DFT results

We ran GGA-PBEsol on baddeleyite (ZrO₂) and found that its smallest first-neighbour distance of oxygen is 2.052 Å and its maximum first-shell bond length around oxygen is 2.251 Å. We ran GGA-PBE on AuAlSb4O12 [P2/m] and found that its smallest first-neighbour distance of oxygen is 1.972 Å and its maximum first-shell bond length around oxygen is 2.249 Å. When the yttrium lutetium tantalum oxide YLuTa₂O₈ [P2, monoclinic] is calculated with GGA-PBE, the smallest first-neighbour distance of oxygen is 1.889 Å. We ran LDA on the cadmium zinc oxide CdZn₅O₆ [Cm, monoclinic] and found that its smallest first-neighbour distance of oxygen is 1.918 Å and its maximum first-shell bond length around oxygen is 2.148 Å. We ran GGA-PBE on WReO6 [P4/mmm] (remark: doubtful) and found that its smallest first-neighbour distance of oxygen is 1.872 Å. When RbOH [P2₁/m, monoclinic] (-0.75% biaxial strain in the (010) plane) is calculated with GGA-PBEsol (remark: doubtful), the smallest first-neighbour distance of oxygen is 0.976 Å and the maximum first-shell bond length around oxygen is 0.976 Å. When the magnesium zinc oxide MgZn₆O₇ [Cm, monoclinic] is calculated with GGA-PBE, the smallest first-neighbour distance of oxygen is 1.981 Å and the maximum first-shell bond length around oxygen is 2.009 Å. We ran GGA-PBEsol on the calcium vanadium oxide CaV₂O₆ [C2/m, monoclinic] and found that its smallest first-neighbour distance of oxygen is 1.623 Å and its maximum first-shell bond length around oxygen is 1.991 Å. When the indium scandium oxide InScO₃ [C2/m, monoclinic] is calculated with GGA-PBEsol, the smallest first-neighbour distance of oxygen is 1.988 Å and the maximum first-shell bond length around oxygen is 2.431 Å. We ran LDA on Ti₂ZrGeO₈ [Cm, monoclinic] and found that its smallest first-neighbour distance of oxygen is 1.837 Å and its maximum first-shell bond length around oxygen is 2.133 Å. We ran GGA-PBEsol on GaAlO3 [Cm] and found that its smallest first-neighbour distance of oxygen is 1.776 Å and its maximum first-shell bond length around oxygen is 2.046 Å. When ordered W₀.₅Mo₀.₅O₃ [P2₁/m, monoclinic] is calculated with GGA-PBE (remark: doubtful), the smallest first-neighbour distance of oxygen is 1.710 Å.